Crystal; Method; Remark; Φ_Bn [eV]; Φ_Bp [eV]
SnO2 (100) [P42/mnm] covered by TaC (100) [Fm-3m]; r²SCAN+rVV10 with HSE06 band edges; this method failed a lab check: a barrier's change between two metals on one substrate; -0.524; 3.38